We ran optPBE-vdW on ordered KLi2P0.5Sb0.5 [Pmm2, orthorhombic] (remark: doubtful) and found that its orientationally averaged effective hole mass (harmonic average) is 0.400 m_e. When Ca2F2Li2SeTe [P4mm, tetragonal] is calculated with LDA (remark: doubtful), the orientationally averaged effective hole mass (harmonic average) is 0.595 m_e. We ran r2SCAN on ClHgIO2PbSr [Cm, monoclinic] (remark: doubtful) and found that its orientationally averaged effective hole mass (harmonic average) is 0.966 m_e. When ordered K0.5Na0.5PbBr3 [R3, rhombohedral] is calculated with optB88-vdW, the orientationally averaged effective hole mass (harmonic average) is 0.571 m_e.